Simulation summary

Formula	Symmetry	Functional	Result
AlGa5P3As3	Pmm2	DFT (PBEsol)	average volume per atom 21.4 Å^3/atom
ordered AlAs0.5Sb0.5	P3m1	DFT (PBE)	C33 120.9 GPa; C44 26.41 GPa